Simulation summary

We ran HSE06 ΔSCF on r2SCAN+rVV10 geometries on a surface Si atom (bonded to 2 Ge, and to 2 O of the adsorbate; 4.3 Å below the adsorbate-free surface's top heavy atom) beside reacted O3 (split into 3 × O (on Si)) on Si0.5Ge0.5(100), with OH on each dimer's Si and H on its Ge, on alternate sides of the row (coverage 0.82 per nm²) (remark: one random arrangement of the alloy; other products may be lower) and found that its core-level Si 2p3/2 binding energy (from the vacuum level of the adsorbate-free surface, calibrated to one measured line) is 105.06 eV and its core-level Si 2p3/2 binding-energy shift (relative to the substrate's own line) is 1.33 eV.

We ran B3LYP-D4/C-PCM on the third transition state in the aqueous cleavage of the Ga-O bond of Ga(OH)F(H2O)-OGa(OH)2(H2O) (a cluster model of Ga2O3) by HF2⁻ (3 further explicit waters, etchant at 1 mol/L, a path on which the metal first binds the new group; at this point: Ga-O breaks) and found that its Ga-O distance (bond to the leaving group) is 2.991 Å and its magnitude of the imaginary frequency is 89 cm-1.

When an In atom (bonded to 5 O; to 6 O without the defect; 2.82 Å from the defect) at an O vacancy (charge 0; the missing O was bonded to 1 In, 2 Ga and 1 Zn; nearest metals Ga at 1.6 Å, Ga at 1.7 Å, Zn at 1.8 Å, In at 2.8 Å and Ga at 3.2 Å) in amorphous In-Ga-Zn-O (In:Ga:Zn = 1:3:6) is calculated with r2SCAN (remark: not checked against measurements; a learned potential made the glass; with the core hole its sign may differ), the initial-state In 1s binding-energy shift (relative to its element's mean in the defect-free film) is 0.30 eV and the initial-state In 1s binding-energy shift (relative to the same atom without the defect) is 0.09 eV.

We ran PBEsol ΔSCF on r2SCAN geometries on the mean line of the regular O atoms 3 to 5.5 Å from the metal in the amorphous SiO2 in a stack of amorphous SiO2 film with W(110) top and bottom electrodes and 1.8 × 10¹⁴ cm⁻² of extra oxygen (remark: one small model of the interface; the stack has a lower, rebuilt form; the oxide's binding energies are probably too high) and found that its core-level O 1s binding energy (from the Fermi level, calibrated to one measured line) is 532.64 eV.

We ran r2SCAN-D4//ωB97X-D3(BJ) on the gas-phase ion-pair formation e⁻ + MgCl(NHMe) → MgCl⁻ + NHMe⁺ (rearranged) + e⁻ (remark: not checked against measurements) and found that its thermochemical threshold energy at 0 K is 7.65 eV.

We ran r2SCAN on an In atom (neighbours O at 2.07, 2.13, 2.13, 2.14 and 2.20 Å; nearest metal In at 3.21 Å; 2.72 Å from the defect) at an O vacancy holding one H (charge 0; as H on metal; the missing O was bonded to 4 In; nearest metals In at 2.1 Å, In at 2.2 Å, In at 2.6 Å, In at 2.7 Å and Ga at 3.6 Å) in low-density a-InGaZnO4 (ρ = 5.53 g/cm³) (remark: not checked against measurements; a learned potential made the glass; this method's Ga and In couplings were 30 to 70% too small in two measured radicals; the isotropic part lacks core polarization; this form is never the stable one in HSE06) and found that its isotropic ¹¹⁵In hyperfine coupling is -16.2 MHz, its principal ¹¹⁵In hyperfine value (smallest in size) is -15.8 MHz, its principal ¹¹⁵In hyperfine value (middle in size) is -16.2 MHz and its principal ¹¹⁵In hyperfine value (largest in size) is -16.6 MHz.

We ran PBEsol on HSE06 geometries on the model's only N atom bonded to two Si in the amorphous Si3N4 in a stack of Si3N4 on Si(001) (remark: atoms' shifts narrowly missed their lab check; one small model of the interface) and found that its initial-state N 1s binding-energy shift (relative to the mean line inside the amorphous Si3N4) is -1.28 eV.

We ran HSE06 on B19′ ZrCu martensite (r2SCAN structure, axes a < b < c) (remark: the lattice has imaginary phonons at 295 K in one or more functionals) and found that its mean Fermi velocity is 3.54 ×10⁵ m/s.

We ran rev-vdW-DF2 on Pd3B in Pnma (remark: not checked against measurements; counts from a falsely ferromagnetic state of an element) and found that its energy of formation is -0.26 eV per atom.

When an isolated neutral Li–Ar atom pair (lowest electronic state found, positive if the Ar end is positive) is calculated with scalar-relativistic r2SCAN, the dipole moment (0.6 Å apart) is 2.08 D, the dipole moment (0.7 Å apart) is 2.40 D, the dipole moment (0.8 Å apart) is 2.25 D, the dipole moment (0.9 Å apart) is 2.47 D, the dipole moment (1 Å apart) is 2.82 D and the dipole moment (1.1 Å apart) is 3.09 D.

We ran r2SCAN on the point defect Zr_Cu in Cu (copper) in Fm-3m (108-site supercell) and found that its Bader charge of Zr is 1.51 e, its shortest Zr-Cu distance is 2.63 Å, its displacement of Zr off the lattice site is 0.00 Å, its coordination number of Zr is 12, its relaxation volume is 11.6 Å³ and its isotropic value of the elastic dipole tensor is 11.8 eV.

When Ge dangling bond with two Ge and one O back bonds near the Ge(001)/Al2O3 interface (0.3 Å into the Ge from interface 2, the lower (001) face of Ge against Al2O3, total charge +1, reaction: among the atoms of Ge-H + H in a bond of the channel, a step that breaks Ge-H, Ge-H, Ge-H and O-Al and forms Ge-H, Ge-Ge and O-H) is calculated with HISS (remark: one path at one site in one model; a more direct path may be much lower; not checked against measurements), the energy of the transition state relative to the neutral dangling bond alone, H2 in the gas and a hole at the valence edge of Ge is 0.87 eV.

We ran CCSD(T)//PBE0-D3(BJ) on the gas-phase reaction IrF6 → IrF5 + F (remark: not checked against measurements) and found that its bond dissociation enthalpy at 298 K is 293.0 kJ/mol.

When the reaction Zn* + F* + CF3COOH(g) → Zn(CF3COO)* + HF(g) at a top Zn atom (originally bonded to 4 F and 1 O) on fluorinated wurtzite ZnO(10-10) with 11.9 F/nm² (1.34 nm² cell) is calculated with ωB97M-V//r2SCAN+rVV10 (remark: not checked against measurements; the surface is metastable, as it has a lower form), the reaction energy of the ligand's uptake is -0.30 eV.

We ran PBEsol on the band of the bend of OH bonded to two Hf (the lower in wavenumber of 2 such; one mode per cell) at the reacting site before the step OH* + CF3COOH → O2CCF3* + H2O on hydroxylated m-HfO2(-111) with 2.3 terminal and 2.3 bridging OH groups per nm² (1.3 nm² cell) (remark: such values missed their lab check in r2SCAN+rVV10) and found that its harmonic wavenumber is 1022 cm-1.

When an isolated neutral As–Pt atom pair (lowest electronic state found) is calculated with scalar-relativistic r2SCAN, the highest occupied orbital energy (0.35 Å apart) is -3.57 eV, the highest occupied orbital energy (0.4 Å apart) is -4.10 eV, the highest occupied orbital energy (0.45 Å apart) is -4.55 eV, the highest occupied orbital energy (0.5 Å apart) is -4.34 eV, the highest occupied orbital energy (0.6 Å apart) is -4.29 eV and the highest occupied orbital energy (0.7 Å apart) is -4.54 eV.

When the gas-phase reaction HfH4 + NH3 → HfH3(NH2) + H2 is calculated with PBE0-D3(BJ), the magnitude of the transition state's imaginary frequency is 1242 cm-1, the N-H distance in the transition state (breaking bond) is 1.300 Å, the Hf-H distance in the transition state (breaking bond) is 1.983 Å, the H-H distance in the transition state (forming bond) is 1.076 Å and the Hf-N distance in the transition state (forming bond) is 2.159 Å.

We ran r2SCAN on wurtzite ZnO with Mg on 25% of the cation sites (stress-free, one quasi-random Zn36Mg12O48 cell, single domain) (remark: the same calculation in r2SCAN+rVV10 missed its lab check) and found that its piezoelectric constant d33 is 13.2 pm/V, its piezoelectric constant d31 is -6.2 pm/V, its piezoelectric constant d15 is -11.2 pm/V and its piezoelectric constant d33,f of a clamped film (along c) is 6.63 pm/V.

When a self-supporting film (orientation (111), thickness 4.98 nm) of Ag (silver) in Fm-3m (21 atomic layers) is calculated with RPBE on rescaled r2SCAN geometries (remark: this method missed its lab check on elements' work functions), the work function is 4.16 eV.

When the reaction [C4H9S]* + MoO2Cl2 → Cl* + [C4H9S]MoO2Cl at a full inhibitor layer of butanethiol (bound by BuSH + OH* → C4H9S* + H2O; 3.1 per nm²) on amorphous Ta2O5 with 4.7 OH/nm² (1.27 nm² cell, gas at 10 Pa) is calculated with transition-state theory on r2SCAN+rVV10 (remark: not checked against measurements; an unconfirmed saddle; one patch of a glass that a learned potential made; the slab has a lower form; with estimated vibrations), the Arrhenius activation energy of the reaction from the adsorbed state (400 °C) is 0.55 eV, the log10 of the prefactor of the reaction from the adsorbed state in s⁻¹ (400 °C) is 13.2, the log10 of the rate constant of the reaction from the adsorbed state in s⁻¹ (400 °C) is 9.1, the log10 of the reverse rate constant in s⁻¹ (400 °C) is 7.7 and the log10 of the reaction probability per collision (400 °C) is -2.5.

When a W atom (bonded to 6 F, and to Ni of the surface) of intact adsorbed WF6 on bare NiAl(110) (coverage 1.08 per nm²) is calculated with r2SCAN on r2SCAN+rVV10 geometries (remark: partly dissociated, with a bond stretched by over 18%; may be in another magnetic state; at best metastable, as a reacted form is lower), the Bader charge of W (ground state) is 2.46 e, the Bader charge of W (with the core hole, counting its charge) is 2.08 e and the adsorbate's gain of Bader electrons with the core hole (which overstates the charge transfer) is 1.21.

We ran r2SCAN+rVV10 with HSE06 band edges on the point defect Be_In in zinc-blende indium phosphide in F-43m (remark: this method missed its lab check) and found that its highest stable charge is 0.00 e and its lowest stable charge is -1 e.

When the Σ19 (116)[1-10] symmetric tilt grain boundary in rock-salt TiN is calculated with r2SCAN + Landauer transport (remark: this method missed its lab check on pure metals' clean boundaries; may not be converged), the specific resistance is 2.13 fΩ m², the mean electron reflection probability is 71.3 % and the Landauer conductance per area is 0.3352 ×10¹⁵ S/m².

When Ge on Si's site in TiSi2 in Fddd is calculated with RPBE on r2SCAN geometries (remark: not checked against measurements), the solution energy (against bulk Ge and bulk Si) is 0.33 eV.